First-principles data

Compound; Space group; System; Functional; Remark; Result
reactant complex of the gas-phase abstraction Ir(acac)(cod) + OH → Ir(CH3C(O)CHC(CH2)O)(cod) + H2O; -; "doublet; acac: acetylacetonate, cod: 1,5-cyclooctadiene"; ωB97X-D3(BJ); -; "carbon–hydrogen distance for the bond that the reaction cleaves 1.10 Å; C-H Mayer bond order (bond broken by the reaction) 0.95; oxygen–hydrogen distance for the bond that the reaction forms 4.77 Å; oxygen-hydrogen bond order from Mayer analysis for the bond that the reaction forms 0.00"
non-crystalline SiO2 carrying 4.1 Si-CH3 terminations per nm² of surface; -; "O atom (in C11H20O2; bonded to H and C; donating an H bond to O) of reacted 2,2,6,6-tetramethyl-3,5-heptanedione (enol) (turned into C12H23O2 (with CH3 from the slab, on Si)), surface coverage 0.34 nm⁻²"; r2SCAN ΔSCF on r2SCAN+rVV10 geometries; "its lab check passed, but had no case like this; one small patch, and a learned potential made the glass; other products may be lower"; "O 1s BE (vs. E_vac of the adsorbate-free surface, one-point calibration to experiment) 537.32 eV; E_B(O 1s) − E_B(substrate O 1s) -0.01 eV; O 1s CLS in the initial-state approximation, relative to the substrate peak -0.03 eV; final-state relaxation term in BE(O 1s) − BE(substrate O 1s) 0.02 eV"
amorphous In-Ga-Zn-O (In:Ga:Zn = 3:1:1); -; "In atom (neighbours O at 2.14, 2.16, 2.18 and 2.22 Å; nearest metal Zn at 2.96 Å; 2.17 Å from the defect) at an O vacancy (charge +1; the missing O was bonded to 4 In; nearest metals In at 2.1 Å, In at 2.2 Å, In at 2.5 Å, In at 2.6 Å and In at 3.6 Å)"; LAK on r2SCAN geometries; "not checked against measurements; a learned potential made the glass; the structure isn't a minimum in HSE06; the isotropic part lacks core polarization; this form is never the stable one in HSE06"; "isotropic hyperfine constant A_iso of ¹¹⁵In 1409 MHz; smallest-magnitude principal value of the ¹¹⁵In hyperfine tensor 1359 MHz; ¹¹⁵In hyperfine coupling tensor principal component (intermediate in magnitude) 1361 MHz; principal value of A(¹¹⁵In) with the largest magnitude 1507 MHz"
Mo-doped polar orthorhombic (Pca2_1) HfO2 with Mo on 6.25% of the cation sites and compensating vacancies on 3.12% of the cation sites; -; zero stress, single Hf29Mo2O64 SQS cell, homogeneous polarization switching with polar and spacer layers interchanged; DFT (PBEsol); "the same calculation in r2SCAN+rVV10 missed its lab check; another path to the same state is lower; real films switch at far lower fields"; "E_c,int from the path's maximum slope, forward direction 12.9 MV/cm; backward-switching intrinsic E_c, from the steepest gradient of the energy–polarization path 12.1 MV/cm"
aqueous conversion of [Fe(C2H3O3)(H2O)4]²⁺ (octahedral, sextet, ligand bound by 1 alcohol O and 1 carboxyl O, protonated at carboxyl O) to [Fe(C2H4O3)(OH)(H2O)4]²⁺ (octahedral, sextet, ligand bound by 1 carboxyl O, protonated at alcohol O and carboxyl O); -; "balanced by liquid water; ligand, in any protonation state: glycolate"; PBE0-D3(BJ)/SMD//B3LYP-D4 with no outer waters; not checked against measurements; ΔG°(25 °C) 13.2 kJ/mol
monoclinic HfO2; -; tungsten interstitial, charge -1, spin 1/2, about C1 symmetry, nucleus: O with 4 Hf at 2.15 to 2.26 Å, 3.03 Å from the atom with the most spin; HSE06 hybrid DFT; -; "isotropic ¹⁷O HFCC -43.4 MHz; uniaxial hyperfine constant b of the oxygen-17 nucleus (A∥ = a + 2b) -6.60 MHz; ¹⁷O quadrupole coupling constant -0.62 MHz; η 0.46; net unpaired spin inside the atomic Voronoi polyhedron 0.070 electrons; PAW-sphere s spin population of the atom 0.005 electrons"
O(2×1)/Mo(110) with threefold-hollow adsorption at θ_O = 0.5; -; "C atom (in CH3In; bonded to 3 H and In) of reacted InMe3 (split into CH3In (on Mo) and 2 × CH3 (on Mo)), surface coverage 0.89 nm⁻²"; RPBE ΔSCF on r2SCAN+rVV10 geometries; "not checked against measurements; other products may be lower"; C 1s core-level shift relative to C bonded to 3 H and In in gas-phase InMe3, with the work function of the adsorbate-free surface added -0.32 eV
gas-phase dissociative ionization e⁻ + ZrCl2(OMe)2 → ZrCl2(OMe)⁺ + OCH3 + 2 e⁻; -; -; ωB97M-V//ωB97X-D3(BJ); not checked against measurements; thermochemical threshold at 0 K 12.04 eV
the reaction AlF3* → AlF2* + F* on Al/Ni-terminated NiAl(110); -; -; harmonic transition-state theory on optB88-vdW//rev-vdW-DF2; "the same calculation in rev-vdW-DF2 missed its lab check on barriers; no saddle was found on the path"; "log10 k_fwd (s⁻¹) at 200 °C 6.5; log10 k_fwd (s⁻¹) at 300 °C 8.0; log10 k_fwd (s⁻¹) at 400 °C 9.0; lg(k_rev/s⁻¹) at 300 °C, site-normalised, unit coverages 13.1; reactive sticking coefficient at 300 °C (log10) 0.0"
bare TiN(100); -; "WCl5 adsorbed on a full inhibitor layer of acetylacetone (enol) (bound by Hacac → C5H7O2* + ½ H2; 3.4 per nm²), 1.78 nm² cell"; optB88-vdW//r2SCAN+rVV10; "not checked against measurements; the adsorbed precursor is ionized, so this holds only at about one per cell"; E_ads of the molecule (negative = bound) -1.64 eV
wurtzite Al0.75Sc0.25N with Zn on 4.17% of the cation sites and Si on 4.17% of the cation sites; -; stress-free, one quasi-random Al32Sc12Si2Zn2N48 cell, single domain; r2SCAN+rVV10; not checked against measurements; "elastic constant C11 328 GPa; elastic constant C12 148 GPa; elastic constant C13 129 GPa; elastic constant C33 250 GPa; elastic constant C44 102 GPa"
reaction Ru(tmm)(CO)3(g) + SiH4(g) → RuSi(s) + 2 C2H4(g) + 3 CO(g) + H2(g); -; tmm: trimethylenemethane; RPBE//rev-vdW-DF2; this method missed its lab check, putting depositions too far uphill; "ΔE_el for the reaction 0.99 eV; reaction free energy ΔG(T = 200 °C, p_i = 1 bar for each gas) -1.91 eV; reaction free energy ΔG(T = 300 °C, p_i = 1 bar for each gas) -2.48 eV; reaction free energy ΔG(T = 400 °C, p_i = 1 bar for each gas) -3.05 eV"
a single Mo adatom on Cu(111) with Ga in a quarter of its top layer; -; -; transition-state theory on RPBE with r2SCAN+rVV10's prefactor; "not checked against measurements; the added element's arrangement is assumed"; hopping rate per path in the easiest direction at 25 °C 3.1e+10 s⁻¹
substitutional N on the O site in amorphous In-Zn-O (In:Zn = 1:1); -; first shell of the O site before the defect is introduced: Zn at 1.97 Å, In at 2.17, 2.17 and 2.22 Å; HISS; "a learned potential made the glass; not checked against measurements, and a related check on crystals missed; one site in one model"; "reaction energy ΔE for V_O (charge 0) + ½N2 → filled site (charge -1) with E_F at the conduction band minimum (negative if favourable) 0.08 eV; reaction energy ΔE for V_O (charge +2) + ½N2 → filled site (charge -1) with E_F at the conduction band minimum (negative if favourable) 0.33 eV"
rhombohedral CoF3; R-3c, no. 167; -; optB88-vdW//rev-vdW-DF2; "not checked against measurements; open d shells are described poorly without a U"; heat of formation at 298 K from solid cobalt and F2 gas at 1 bar, with harmonic phonons -1.930 eV atom⁻¹
amorphous In-Ga-Zn-O (In:Ga:Zn = 2:1:2); -; "In atom (with a share of the trapped electrons; neighbours O at 2.15, 2.19, 2.32, 2.44 and 2.61 Å; nearest metal In at 2.83 Å; 2.63 Å from the defect) at interstitial H (charge -1; as a hydroxyl; nearest metals Ga at 2.3 Å, In at 2.4 Å, In at 2.6 Å, Zn at 2.7 Å and In at 2.9 Å)"; r2SCAN ΔSCF; "not checked against measurements; a learned potential made the glass; metals trap two of the electrons, and in HSE06 such forms are almost never as stable as charge +1; without the cell's charged background, about 0.2 eV higher per unit of positive charge"; E_B(In 3d) − ⟨E_B(In 3d, defect-free film)⟩ -0.20 eV
gas-phase cleavage of the parent ion AgCl(NH3)⁺ into the fragment ion Ag(NH3)⁺ and atomic Cl; -; -; ωB97M-V//ωB97X-D3(BJ); not checked against measurements; dissociation energy at 0 K 0.80 eV
2H-WS2; P63/mmc; H on S's site; HSE06 hybrid DFT; this method missed its lab check; "E(+/0) - E_VBM 0.24 eV; donor ionization energy (+/0) 1.35 eV; acceptor ionization energy (0/−) 0.96 eV; E_CBM - E(0/−) 0.63 eV"
clean Ru(0001); -; "reaction HfCl4 → HfCl3* + Cl* at a full inhibitor layer of butanethiol (bound by BuSH → C4H9S* + ½ H2; 5.7 per nm²), cell footprint 1.57 nm²"; optB88-vdW//r2SCAN+rVV10; "not checked against measurements; the inhibitors move aside, over an unknown barrier"; reaction energy from the separated reactants to the adsorbed products 1.08 eV
amorphous In-Ga-Zn-O (In:Ga:Zn = 1:3:2); -; "Ga atom (bonded to 4 O; 2.66 Å from the defect) at an O vacancy holding one H (charge +1; as H on metal; the missing O was bonded to 1 In, 1 Ga and 1 Zn; nearest metals Zn at 1.8 Å, In at 2.2 Å, Ga at 2.7 Å, Zn at 3.3 Å and Zn at 3.7 Å)"; r2SCAN meta-GGA; "such values missed their lab check; a learned potential made the glass"; "⁷¹Ga quadrupolar coupling constant C_Q 18.7 MHz; quadrupole asymmetry parameter η 0.59"
surface decomposition of SiH3OCH3* to SiH2OCH3* + H* on the Si termination of NbSi2(10-12); -; -; harmonic transition-state theory on rev-vdW-DF2; this method missed its lab check on barriers; "log10 k_fwd (s⁻¹) at 200 °C 13.0; log10 k_fwd (s⁻¹) at 300 °C 13.1; log10 k_fwd (s⁻¹) at 400 °C 13.1; reactive sticking coefficient at 300 °C (log10) 0.0"
aqueous oxidation of the Ge-Si bond of Ge(SiH3)(OH)2-SiH3 (a cluster model of SiGe) by peracetic acid with HF; -; 1 mol dm⁻³ preassociated etchant, 3 further water molecules treated explicitly, oxidation in more than one elementary step; r2SCAN-D4/SMD//B3LYP-D4; "this method missed its lab check; the change with temperature is unreliable; ωB97M-V's barriers for Ge and SiGe are far above those from measured etch rates"; base-10 logarithm of the per-bond Eyring rate in s⁻¹ at 80 °C and a pre-associated etchant concentration of 1 mol L⁻¹ 0.3
bare rutile TiO2(110); -; ordered monolayer of the thiol C18H38S (R-SH → RS* + H*, R = octadecyl, H* on a surface anion), 5.23 molecules per nm², 2 per cell; rev-vdW-DF2; "sensitive to the slab's thickness; not every molecule is bonded to the surface; protons moved, so the layer isn't quite the equation's product"; "number of gauche defects in the chains 0 per cell; average number of molecule–surface bonds 0.5 per molecule; adsorbate–surface S–Ti bond length 2.39 Å"
the reaction CH3NCH* → CH3NC* + H* on Al-terminated γ-TiAl(110); -; -; r2SCAN+rVV10//rev-vdW-DF2; "the same calculation in rev-vdW-DF2 missed its lab check; the slab's lower magnetic state isn't used"; intrinsic activation energy of the surface step, from the adsorbed reactant 0.25 eV
a rearranged form of amorphous Si3N4 with NH2 and NH, after replacing 2.6 NH2 per nm² by Br; -; 1.16 nm² cell; HSE06//r2SCAN+rVV10; one patch of a glass that a learned potential made; vacuum level offset between the modified and unmodified surfaces (modified minus unmodified), referenced to the bulk-like region of the slab 0.95 eV
supported Au_5 cluster on the θ-TaN(0001) surface with a complete NH layer in the next N positions; -; best structure from the search, no reaction with the substrate; RPBE; "the same calculation in r2SCAN+rVV10 missed its lab check; a larger cell may hold a lower, longer shape; the program warned about an electronic state; an idealized termination"; "−E_form per atom of the adsorbed cluster, relative to isolated adatoms (positive = stable) 0.82 eV; binding energy of one atom to the rest of the adsorbed cluster, relative to an isolated adatom (positive if bound) 1.09 eV; formation energy per atom relative to the bulk metal 0.87 eV; mean adsorption energy per atom relative to free atoms (positive = exothermic) 1.58 eV; energy cost of dividing into two surface-bound clusters with 3 and 2 atoms 0.99 eV"
fluorinated silicate glass (SiOF) containing 7 at.% F (Si36F8O68 cell); -; reaction Si-O + HF → Si-F + H-O of one molecule with one Si-O bond, at one 1.63 Å bond picked for a low product, with the attacked Si bonded to 4 O, and the leaving O to 2 Si at an angle of 123° to the bond, with the molecule beside it, before it reacts; r2SCAN+rVV10; the glass is a bond-switching model; "Si–O distance for the scissile bond (attacked to departing atom) 1.63 Å; r(Si_attacked–F_molecule) 3.18 Å; distance between the F of the molecule and the transferred H 0.95 Å; distance between the leaving-group oxygen and the transferring hydrogen 3.44 Å"
dissociation of gaseous Co(OAc) into Co and OAc; -; -; r2SCAN-D4//ωB97X-D3(BJ); not checked against measurements; bond strength (BDE, 0 K) 3.53 eV
antipolar orthorhombic (Pbca) ZrO2 with Si on 6.25% of the cation sites and uncompensated vacancies on 1.56% of the O sites; -; stress-free, one quasi-random Zr30Si2O63 cell; HSE06 on r2SCAN+rVV10 geometries; not checked against measurements; calculated energy band gap (counting any defect levels) 2.81 eV
reaction 14 Al(CH3)2Cl(g) + TiI4(g) → Al3Ti(s) + 7 Al(CH3)Cl2(g) + 4 AlI(g) + 21 CH3(g); -; -; r2SCAN+rVV10//rev-vdW-DF2; this method missed its lab check, putting depositions too far uphill; "ΔE_el for the reaction 41.71 eV; reaction free energy ΔG(T = 200 °C, p_i = 1 bar for each gas) 29.16 eV; reaction free energy ΔG(T = 300 °C, p_i = 1 bar for each gas) 26.96 eV; reaction free energy ΔG(T = 400 °C, p_i = 1 bar for each gas) 24.77 eV"
gas-phase reaction SiH3(SMe) → SiH3 + SMe; -; -; a collision-limit estimate on r2SCAN-D4//PBE0-D3(BJ); not checked against measurements; "log10 of an upper bound on the high-pressure rate constant in s⁻¹ at 200 °C -18.6; log10 of an upper bound on the high-pressure rate constant in s⁻¹ at 300 °C -12.3; log10 of an upper bound on the high-pressure rate constant in s⁻¹ at 400 °C -7.8"
amorphous In-Ga-Zn oxide (In:Ga:Zn = 2:2:1); -; "In atom (bonded to 6 O; 3.23 Å from the defect) at interstitial H (charge -1; as H on metal; nearest metals Zn at 1.8 Å, In at 1.8 Å, Ga at 2.5 Å, Ga at 3.1 Å and In at 3.2 Å)"; LAK on r2SCAN geometries; "such values missed their lab check, which had only other elements; a learned potential made the glass; usually not the lowest form at this charge"; C_Q(¹¹⁵In) -375 MHz